Computed values

compound; case; functional; film's refractive index n at 248 nm; film's extinction coefficient k at 248 nm
trirutile VTa₂O₆; gap: own, wavelength: 248, period: 100, width: 30, height: 150; r2SCAN, with independent particles; 2.99; 0.77